With HSE12s, we obtain for the (11-20) surface of Mn4AuC2As in P-6m2 (7.4 Å film) a calculated Eg of 0.00 eV.
Calculations on a neutral Cd vacancy defect (site 1 of 8) in ordered CdS0.375Se0.625 in #156 (simulation box of 48 atoms) with HSEsol (remark: doubtful: a hybrid seldom loses a moment, so this one has probably kept a false state from its start) yield a calculated widest band gap in the vicinity of the Fermi level of 1.229 eV, a calculated HOMO-LUMO gap of 0.000 eV, a total spin magnetic moment of the cell of 0.013 μB and a maximum local spin moment of 0.078 μB.
Calculations on Li2YO6I in R-3 with SG4 yield a one-third of the trace of the high-frequency dielectric tensor of 3.599, a n∞ (orientational average) of 1.897 and a double refraction (ne − no) of 0.034.
Calculations on Zn3Hg2MgTe6 in #8 with PBEsol yield an a-axis lattice constant of 23.12 Å, a b of 4.422 Å, a lattice constant c of 7.275 Å and a conventional unit cell angle β of 90.18 deg.
Calculations on Zr substituting for Ti in Ti2TaMn in P4/mmm (1 in 16) with r2SCAN yield an a-axis lattice constant of 3.000 Å, a lattice constant c of 6.898 Å, an average bond length at the dopant site (13 nearest neighbors) of 2.882 Å and a ΔV_atom/V_atom of 1.168 %.
With r2SCAN, we obtain for the (100) surface of Sc2Cu2Sn in P4/mbm (3.5 Å film) a workfunction of 3.66 eV.
With PBEsol, we obtain for a (10-11) film of Fe3SnGe (about 8 Å thick (on the ordered crystal's own axes), with Ru for the outermost Fe) a mean density of states in a window of roughly ±0.2 eV centred on EF of 0.696 states/eV per atom, a DOS spin polarization near EF of 1.52 % and a maximum local spin moment of 2.002 μB.
Calculations on Pb substituting for Sn (site 1 of 3) in Sn3Ge6Si in Cm (1 in 9) with PBEsol yield a mean density of states in a window of roughly ±0.4 eV centred on EF of 0.071 states/eV per atom.